Simulation summary

| Formula | Space group | Method | Result |
|---|---|---|---|
| BaSr6Ca2 | No. 12 | r2SCAN | mean Bader basin volume (Ba) 52.4 Å³; mean Bader basin volume (Sr) 49.3 Å³; mean Bader basin volume (Ca) 71.7 Å³ |
| Ta2FeNi9 | No. 123 | r2SCAN | mean Bader basin volume (Ta) 12.3 Å³; mean Bader basin volume (Fe) 10.5 Å³; mean Bader basin volume (Ni) 11.7 Å³ |
| C12H8CoN4 | No. 15 | r2SCAN+rVV10 | mean Bader basin volume (Co) 12.6 Å³; mean Bader basin volume (C) 10.4 Å³; mean Bader basin volume (N) 13.5 Å³; mean Bader basin volume (H) 6.4 Å³ |
| Na3Ca2RhO6 | C2/m | r2SCAN | mean Bader basin volume (Na) 8.2 Å³; mean Bader basin volume (Ca) 11.4 Å³; mean Bader basin volume (Rh) 10.7 Å³; mean Bader basin volume (O) 15.3 Å³ |
| Sc6InS3 | P21/m | r2SCAN | mean Bader basin volume (Sc) 15.1 Å³; mean Bader basin volume (In) 39.2 Å³; mean Bader basin volume (S) 25.6 Å³ |
| Y7C3OI6 | Pmma | r2SCAN+rVV10 | mean Bader basin volume (Y) 15.3 Å³; mean Bader basin volume (C) 22.1 Å³; mean Bader basin volume (O) 12.8 Å³; mean Bader basin volume (I) 46.2 Å³ |
| BaNi5As2 | No. 71 | r2SCAN | mean Bader basin volume (Ba) 22.7 Å³; mean Bader basin volume (Ni) 13.5 Å³; mean Bader basin volume (As) 16.9 Å³ |
| C14H11Cl3N4O2 | P-1 | r2SCAN+rVV10 | mean Bader basin volume (C) 8.5 Å³; mean Bader basin volume (H) 6.0 Å³; mean Bader basin volume (O) 17.4 Å³; mean Bader basin volume (N) 12.5 Å³; mean Bader basin volume (Cl) 29.1 Å³ |
| VNi9Si2 | No. 123 | r2SCAN | mean Bader basin volume (V) 8.9 Å³; mean Bader basin volume (Ni) 10.7 Å³; mean Bader basin volume (Si) 10.9 Å³ |
| AuICl2 | No. 62 | r2SCAN+rVV10 | mean Bader basin volume (Au) 24.1 Å³; mean Bader basin volume (I) 35.8 Å³; mean Bader basin volume (Cl) 28.6 Å³ |
| Mg2Ag2Sn | No. 127 | r2SCAN | mean Bader basin volume (Mg) 6.6 Å³; mean Bader basin volume (Ag) 28.2 Å³; mean Bader basin volume (Sn) 30.2 Å³ |
| double perovskite Sr2CaIrO6 | - | r2SCAN | mean Bader basin volume (Sr) 16.6 Å³; mean Bader basin volume (Ca) 10.9 Å³; mean Bader basin volume (Ir) 10.4 Å³; mean Bader basin volume (O) 13.9 Å³ |
| WMnPd6 | No. 123 | r2SCAN | mean Bader basin volume (W) 13.8 Å³; mean Bader basin volume (Mn) 11.3 Å³; mean Bader basin volume (Pd) 15.7 Å³ |
| Na3LiNp2Se6 | No. 12 | r2SCAN+rVV10 | mean Bader basin volume (Na) 9.5 Å³; mean Bader basin volume (Li) 4.2 Å³; mean Bader basin volume (Np) 20.1 Å³; mean Bader basin volume (Se) 37.8 Å³ |
| orthorhombic lithium indium sulfide | - | r2SCAN | mean Bader basin volume (Li) 3.7 Å³; mean Bader basin volume (In) 18.9 Å³; mean Bader basin volume (S) 34.5 Å³ |
| BaAuBi3 | No. 31 | r2SCAN+rVV10 | mean Bader basin volume (Ba) 28.4 Å³; mean Bader basin volume (Au) 29.0 Å³; mean Bader basin volume (Bi) 34.7 Å³ |
| Ni2PdPt2 | No. 12 | r2SCAN | mean Bader basin volume (Ni) 10.3 Å³; mean Bader basin volume (Pd) 14.2 Å³; mean Bader basin volume (Pt) 16.5 Å³ |
| Ba2MgAg | No. 38 | r2SCAN | mean Bader basin volume (Ba) 38.7 Å³; mean Bader basin volume (Mg) 35.0 Å³; mean Bader basin volume (Ag) 50.8 Å³ |
| Cs3RbCr2O8 | P-3m1 | r2SCAN | mean Bader basin volume (Cs) 35.9 Å³; mean Bader basin volume (Rb) 24.1 Å³; mean Bader basin volume (Cr) 7.2 Å³; mean Bader basin volume (O) 18.6 Å³ |
| Zr6NiAl2 | No. 189 | r2SCAN | mean Bader basin volume (Zr) 18.7 Å³; mean Bader basin volume (Ni) 21.4 Å³; mean Bader basin volume (Al) 24.6 Å³ |
| CoRuAs6 | No. 12 | r2SCAN | mean Bader basin volume (Co) 11.7 Å³; mean Bader basin volume (Ru) 16.9 Å³; mean Bader basin volume (As) 19.5 Å³ |
| AuSc3N2 | No. 194 | r2SCAN | mean Bader basin volume (Au) 27.5 Å³; mean Bader basin volume (Sc) 9.7 Å³; mean Bader basin volume (N) 14.4 Å³ |
| C16H13NO5S2Se | No. 4 | r2SCAN+rVV10 | mean Bader basin volume (C) 10.4 Å³; mean Bader basin volume (H) 5.7 Å³; mean Bader basin volume (O) 16.5 Å³; mean Bader basin volume (N) 10.6 Å³; mean Bader basin volume (Se) 23.6 Å³; mean Bader basin volume (S) 13.5 Å³ |
| Sr2Co(SeO3)2Cl2 | P21/c | r2SCAN+U | mean Bader basin volume (Sr) 17.4 Å³; mean Bader basin volume (Co) 9.7 Å³; mean Bader basin volume (Se) 15.0 Å³; mean Bader basin volume (Cl) 27.3 Å³; mean Bader basin volume (O) 14.0 Å³ |
| NiAuIn2 | No. 44 | r2SCAN | mean Bader basin volume (Ni) 13.7 Å³; mean Bader basin volume (Au) 23.0 Å³; mean Bader basin volume (In) 19.0 Å³ |
| La3P2Se | No. 71 | r2SCAN+rVV10 | mean Bader basin volume (La) 22.6 Å³; mean Bader basin volume (P) 32.9 Å³; mean Bader basin volume (Se) 32.9 Å³ |
| La2NiPt3Si4 | P-4m2 | r2SCAN | mean Bader basin volume (La) 19.9 Å³; mean Bader basin volume (Ni) 14.6 Å³; mean Bader basin volume (Pt) 23.8 Å³; mean Bader basin volume (Si) 13.2 Å³ |
| FrUZrTe5 | Pmma | r2SCAN+rVV10 | mean Bader basin volume (Fr) 41.8 Å³; mean Bader basin volume (U) 22.3 Å³; mean Bader basin volume (Zr) 14.8 Å³; mean Bader basin volume (Te) 40.9 Å³ |
| Na4U3TiN8 | No. 5 | r2SCAN | mean Bader basin volume (Na) 8.8 Å³; mean Bader basin volume (U) 16.2 Å³; mean Bader basin volume (Ti) 8.7 Å³; mean Bader basin volume (N) 16.6 Å³ |
| Ca3Rh2Si2 | Pbcm | r2SCAN | mean Bader basin volume (Ca) 14.3 Å³; mean Bader basin volume (Rh) 26.4 Å³; mean Bader basin volume (Si) 25.4 Å³ |
| Zr3NiPdAuAl3 | No. 174 | r2SCAN | mean Bader basin volume (Zr) 14.5 Å³; mean Bader basin volume (Ni) 25.0 Å³; mean Bader basin volume (Pd) 26.9 Å³; mean Bader basin volume (Au) 29.6 Å³; mean Bader basin volume (Al) 10.5 Å³ |
| Ho3Ru4Si12 | No. 64 | r2SCAN | mean Bader basin volume (Ho) 15.0 Å³; mean Bader basin volume (Ru) 18.8 Å³; mean Bader basin volume (Si) 15.0 Å³ |